Calculated properties

regular Si-Si bond with added H near the interface of Si4O5N2 on Si(001), 1.0 Å deep in Si, measured from interface 1 / r2SCAN (remark: one site in one model; the defect moves or rebonds away from this site; not checked against measurements) / binding energy E_b vs. H_i located 5.5 Å into the Si (E_F at the Si CBM, positive = bound): 0.63 eV